Crystal & Symmetry & Method & Remark & Calculated band gap [eV] \\
\hline
Cd₂B₂O₅ & P1̄ & hybrid DFT (HSE06) & - & 4.4 \\
HgPdO2 & C2/m & hybrid DFT (HSE06) & - & 1.8 \\
AgPb₂BS₄ & I4̄2m & hybrid DFT (HSE06) & - & 0.5 \\
Li₂FeGeO₄ & Cm & r2SCAN+U & - & 1.8 \\
1T-Ta₂CS₂ & - & hybrid DFT (HSE06) & - & 0.0 \\
K₃AuS₂ & Ibam & r2SCAN+rVV10 & - & 2.5 \\
Tl₂CdF₄ & C2/m & hybrid DFT (HSE06) & - & 3.8 \\
NaAgCdSe2 & P3m1 & DFT (r2SCAN) & - & 0.3 \\
NaSnN & P6₃mc & r2SCAN+rVV10 & - & 1.4 \\
BaCuF4 & Cmc21 & DFT (PBE) & - & 0.0 \\
KNaThF₆ & P3̄ & hybrid DFT (HSE06) & - & 9.3 \\
Li3ScO3 & Pm-3m & hybrid DFT (HSE06) & - & 3.5 \\
CrSnO(BO₃) & Pnma & DFT (r2SCAN) & - & 2.4 \\
Sr₂HfZrO₆ & Fm3̄m & r2SCANh & - & 5.0 \\
CaSO4 & P42/mcm & hybrid DFT (HSE06) & - & 6.2 \\
PrPdSn & Pnma & DFT (r2SCAN) & 4f levels left out & 0.0 \\